crystal, space group, system, method, result
Ni5O8, R-3m, (01-15) surface, r²SCAN, r2SCAN E_ad(COOH) -3.20 eV; r2SCAN E_ad(HCOO) -1.47 eV; r2SCAN adsorption energy difference (COOH minus HCOO) -1.732 eV
Sc3GaN2, P63/mmc, -, r²SCAN, K_0 138 GPa
CrICl2, C2/m, -, r²SCAN+U+rVV10, ρ 3.92 g/cc; energy above the convex hull of competing phases 9 meV per atom
Sr3Mg2In9 intermetallic, "Immm, #71", (130) slab, r²SCAN, γ_surf 0.62 J/m²
silver magnesium gallium sulfide AgMg2GaS4, "I-42m, #121", (101) slab, r²SCAN, γ_surf 0.65 J/m²
BaCu4S4, P-3m1, -, r²SCANh, volume per atom 18.3 Å³ per atom
Dy2Ho2Ir3 intermetallic, "I213, #199", -, r²SCAN, shear modulus G 29 GPa; E 80 GPa
ZnSiF6, R-3, -, r²SCAN+rVV10, calculated VBM–CBM gap 6.81 eV
titanium molybdenum carbide Ti2MoC2, "C2/m, #12", (101) slab, r²SCAN, γ_surf 2.19 J/m²
sodium lanthanum osmium hydride NaLaOsH6, "F-43m, #216", -, r²SCAN, magnetization M 0.00 μB per atom
copper cadmium vanadium oxide CuCdVO4, "Cmcm, #63", (111) slab, r²SCAN+U+rVV10, γ_surf 0.92 J/m²
gadolinium scandium oxide GdScO2, "R-3m, #166", "U: 5, valence: 3", "r²SCAN+U, with Gd³⁺ and U = 5 eV", r2SCAN+U energy of the highest occupied 4f state -8.2 eV; lowest-lying empty 4f level position calculated with r2SCAN + Hubbard U 3.7 eV